Calculated properties

At the r2SCAN level, Mg3SSe2 (space group I-4m2) shows a volume of 24.9 Å³/atom.